First-principles data

r2SCAN+rVV10 gives a lone Fe adatom on an octahedrally coordinated (1T) HfS2 monolayer (remark: may depend on the cell and k-mesh) a minimum adatom–S distance at the TS of the lowest-barrier hop of 2.18 Å, an elevation above the unadsorbed surface's outermost atom at the activated state of the easiest hop of 0.94 Å, a Bader partial charge at the lowest-barrier hop's transition state of 0.74 e and an adatom spin moment magnitude (Hirshfeld) at the lowest-barrier hopping saddle point of 2.98 μB.